| compound | space group | system | theory | result |
|---|---|---|---|---|
| LaAlSeS | #6 | +1.6% equibiaxial strain in (001), other strain components zero | HISS | min. optical phonon freq. at Γ (imag. as negative) 122.4 cm^-1 |
| BaRaCaSeO$_{6}$ | #216 | - | PBEsol+D3(BJ) | min. optical phonon freq. at Γ (imag. as negative) 109.9 cm^-1; mean high-frequency relative permittivity 4.279; n$_{avg}$ (long-wavelength limit, mean over directions) 2.069; optical birefringence (extraordinary minus ordinary) 0.000 |
| TaNbAsP | Pc | +1% biaxial strain in the (010) plane | r2SCAN | min. optical phonon freq. at Γ (imag. as negative) 117.3 cm^-1 |
| NaLuAs$_{2}$O$_{6}$ | #146 | - | r2SCAN+D3(BJ)-ATM | min. optical phonon freq. at Γ (imag. as negative) -99.25 cm^-1; mean high-frequency relative permittivity 4.735; n$_{avg}$ (long-wavelength limit, mean over directions) 2.176 |
| SrPt2Al | R-3m | - | PBEsol | min. optical phonon freq. at Γ (imag. as negative) 85.69 cm^-1; phonon-limited in-plane resistivity ρ$_{ab}$ at room temperature 9.061 μΩ-cm; phonon-induced electrical resistivity in the c direction at room temperature 38.50 μΩ-cm; λ 0.279; conduction-electron mean free path at room temperature 12.72 nm |
| Hf$_{2}$TiTe$_{6}$ | #12 | - | rVV10 | min. optical phonon freq. at Γ (imag. as negative) 42.73 cm^-1 |
| Nb2AuC | R-3m | - | MACE-MPA-0 (machine-learned potential) | min. optical phonon freq. at Γ (imag. as negative) 68.79 cm^-1 |
| Lu$_{2}$Ru$_{3}$Pt | #166 | - | SevenNet-0 (machine-learned potential) | min. optical phonon freq. at Γ (imag. as negative) 57.18 cm^-1 |